DFT results

PBEsol predicts that Si: the Si(001) surface with 3 Cl, 1 P and 1 Si added, structure a7e8aa has a net change in energy since the start of -1.70 eV.